Simulation summary

At the r2SCAN+rVV10 level, tetragonal ZnB2Se4 (space group #82) shows a heat of formation of -0.34 eV atom⁻¹. At the r²SCAN level, rhombohedral In2Hf3N2 (space group #166) shows a heat of formation of -1.11 eV atom⁻¹.